Compound	System	Functional	Remark	Result
surface-hydroxylated m-HfO₂(1̄11) (2.3 OH_t and 2.3 OH_br per nm²)	F atom (bonded to C; F-C 1.31 Å) of intact adsorbed hexafluorobutadiene, surface concentration Γ = 0.76 nm⁻²	HSE06 ΔSCF on r2SCAN+rVV10 geometries	its lab check passed, but had no case like this; a bond of the surface opens	binding energy Eb of the fluorine 1s level with respect to the vacuum level of the surface without adsorbates (calibrated to one measured line) 693.32 eV
Ru(0001), with a full layer of H in fcc hollows	F atom (bonded to 3 Ru of the surface) of reacted XeF2 (split into Xe (with no bond to the surface), F (on Ru) and HF (with H from the slab, with no bond to the surface)), coverage 0.99 per nm²	r2SCAN ΔSCF on r2SCAN+rVV10 geometries	its lab check passed, but had no case like this; other products may be lower	F 1s binding energy (referenced to the Fermi level, calibrated to one measured line) 682.95 eV